First-principles data

Compound  Case  Method  Remark  Result
aqueous Si-O scission with F⁻ as the etching species (Si(OSiH₃)F₂-OSiH₃ cluster for SiO₂)  2 additional explicit water molecules, 1 M etchant, associative mechanism  r2SCAN-D4/SMD//B3LYP-D4  this method missed its lab check; in ωB97M-V/SMD it lies below a neighboring minimum, so is no barrier from that side  G_rel of the 4th TS (Si–O bond-breaking step, 25 °C, separated reactants as reference) 17.3 kJ/mol
the aqueous cleavage of the Si-N bond of SiF3-NHCH3 (a cluster model of SiCN) by HF2⁻  3 further explicit waters, etchant at 1 mol/L, associative path  DLPNO-CCSD(T)/CBS//B3LYP-D4 plus ωB97M-V/SMD solvation  this method missed its lab check  G_rel of the 4th TS (Si–N bond-breaking step, 25 °C, separated reactants as reference) -56.2 kJ/mol; Gibbs free energy of the product complex relative to the separated reactants at 25 °C -108.1 kJ/mol
breaking of the Si-N bond by HF₂⁻(aq) in SiN_x modeled as the cluster SiF₃-NHSiF₃  3 additional explicit water molecules, 1 M etchant, associative mechanism  r2SCAN-D4/SMD//B3LYP-D4  this method missed its lab check  relative Gibbs energy of TS4 (2 H transfers, 25 °C, separated reactants taken as zero) -27.2 kJ/mol; free energy ΔG at 25 °C of transition state 5 (transfer of hydrogen) relative to the free reactants -52.6 kJ/mol; Gibbs free energy at 25 °C of adduct intermediate Int5 referenced to the infinitely separated reactants -54.8 kJ/mol; ΔG‡ of the Si-N bond-breaking transition state TS6 with respect to the separated reactants at 25 °C -49.3 kJ/mol; Gibbs free energy of the product complex relative to the separated reactants at 25 °C -96.6 kJ/mol
H₂SO₄-facilitated splitting of the Si–N linkage of Si(NH₂)₃-N(SiH₃)₂ (a molecular model of silicon nitride) by water in aqueous media  associative route in 1 M pre-associated etchant with 3 extra explicit solvent waters  ωB97M-V/C-PCM//B3LYP-D4  this method missed its lab check  G_rel of the 4th TS (Si–N bond-breaking step, 25 °C, separated reactants as reference) -39.6 kJ/mol
the aqueous cleavage of the Si-O bond of SiF3-OAl(OH)2(H2O) (a cluster model of a silicate of Al) by OH⁻  3 further explicit waters, etchant at 1 mol/L, associative path  r2SCAN-D4/SMD//B3LYP-D4  this method missed its lab check; no saddle was found, so a constrained structure stands in for it; includes the metal's uptake of water; the metal may hold too few waters; forms with a further bridge, which can be much lower, were left out  G_rel of the 4th TS (Si–O bond-breaking step, 25 °C, separated reactants as reference) -44.3 kJ/mol
the aqueous cleavage of the Si-Ge bond of SiH2(GeH3)-GeH3 (a cluster model of SiGe) by HF2⁻  6 further explicit waters, etchant at 1 mol/L, associative path  LC-ωPBE-D3(BJ)/SMD//B3LYP-D4  this method missed its lab check; in ωB97M-V/SMD it lies below a neighboring minimum, so is no barrier from that side  Gibbs free energy of the fourth transition state (H transfer) relative to the separated reactants at 25 °C 82.2 kJ/mol